Computed values

With r²SCAN+SOC, we obtain for electrons in MgHg4S5 [I-4m2] (remark: The undoped crystal's own electrons and holes change the coefficient by 10 μV/K or more up to 10¹⁸ per cm³ at 600 K and up to 10¹⁸ at 900 K, and the second set's often at heavier doping and lower temperature too. Those values hang on the gap, and on giving electrons and holes the same relaxation time. r2SCAN usually makes a gap too narrow. HSE06 gives these bands a gap of 0.94 eV) a thermopower S with 1e+18 carriers/cm³ at 600 K of -249 μV K⁻¹, a thermopower S with 1e+19 carriers/cm³ at 600 K of -117 μV K⁻¹ and a thermopower S with 1e+20 carriers/cm³ at 600 K of -42 μV K⁻¹.
Calculations on holes in cubic cadmium oxide (CdO) [Pm-3m, cubic] with r²SCAN+SOC (remark: The undoped crystal's own electrons and holes change the coefficient by 10 μV/K or more up to 10²¹ per cm³ at 300 K, up to 10²¹ at 600 K and up to 10²¹ at 900 K, and the second set's often at heavier doping and lower temperature too. Those values hang on the overlap, and on giving electrons and holes the same relaxation time. r2SCAN can close a real gap. HSE06 gives these bands no gap) yield a thermopower S with 1e+18 carriers/cm³ at 900 K of 6 μV K⁻¹, a thermopower S with 1e+19 carriers/cm³ at 900 K of 7 μV K⁻¹, a thermopower S with 1e+20 carriers/cm³ at 900 K of 17 μV K⁻¹ and a thermopower S with 1e+21 carriers/cm³ at 900 K of 83 μV K⁻¹.
Calculations on MnZrF6 [R-3] (at 300 K) with r²SCAN+U yield a cubic anharmonic force as a percentage of the harmonic force at classical thermal displacements of 21, a four-phonon share of heat-carrying phonon scattering in per cent of 35 and a Wigner coherence term as a percentage of total κ_L of 32.
Calculations on rhombohedral Ag2Cr3S8Sb [R-3m, rhombohedral] (at T = 300 K) with r2SCAN yield an a-axis lattice thermal conductivity of 4.7 W/(m K), a κ_L,b of 4.7 W/(m K) and a lattice thermal conductivity along [001] of 4.5 W/(m K).
With r2SCAN, we obtain for trigonal AgCuF6 [P312, trigonal] (at T = 300 K) a median phonon MFP for thermal transport of 37 nm, a median group speed of heat-conducting phonon modes of 2.7 km s⁻¹ and a median heat-carrier lifetime of 12 ps.
Calculations on Rb2WCl6 [C2/m] with r²SCAN+U+rVV10 yield a highest phonon frequency ω_max of 347 1/cm, a phonon band centre of 142 1/cm, a Debye temperature from the mean phonon frequency of 272 K, a width of the largest phonon bandgap of 18 1/cm, a zero-point vibrational energy of 26.4 meV per atom and a specific heat c_v at 298 K of 0.375 J/g·K.
Calculations on tetragonal Cu4Se4Zr [I-42m, tetragonal] with r2SCAN (remark: signs depend on the cell's orientation) yield a Pockels tensor component r63 (electronic part) of 3.52 pm/V and a Pockels tensor component r41 (electronic part) of 3.49 pm/V.
With r²SCAN+U, we obtain for trigonal NiO6SrTe [P312, trigonal] (at T = 600 K) an upper cut-off frequency enclosing 50% of the integrated spectral thermal conductivity κ(ω) of 79 1/cm and an upper cut-off frequency enclosing 90% of the integrated spectral thermal conductivity κ(ω) of 215 1/cm.
Calculations on inverse trirutile Cr2O6Te with r²SCAN+U (remark: without LO-TO splitting) yield a maximum zone-center phonon frequency (no LO-TO splitting) of 786 1/cm.
Calculations on holes in Mg2Rh5GeB2 [P4/mbm] with r²SCAN+SOC (remark: The undoped crystal's own electrons and holes change the coefficient by 10 μV/K or more up to 10²⁰ per cm³ at 300 K, up to 10²⁰ at 600 K and up to 10²¹ at 900 K, and the second set's often at heavier doping and lower temperature too. Those values hang on the overlap, and on giving electrons and holes the same relaxation time. r2SCAN can close a real gap) yield a thermopower S with 1e+18 carriers/cm³ at 300 K of 22 μV K⁻¹, a thermopower S with 1e+19 carriers/cm³ at 300 K of 22 μV K⁻¹, a thermopower S with 1e+20 carriers/cm³ at 300 K of 22 μV K⁻¹ and a thermopower S with 1e+21 carriers/cm³ at 300 K of 16 μV K⁻¹.
Calculations on YCoC2 [Amm2] with r2SCAN yield a volume of 11.9 A^3/atom.
Calculations on HoMoB4 [Pbam] with r2SCAN yield a root-mean-square displacement of Ho along one axis at 298 K of 0.052 Å, a root-mean-square displacement of Mo along one axis at 298 K of 0.043 Å and a root-mean-square displacement of B along one axis at 298 K of 0.060 Å.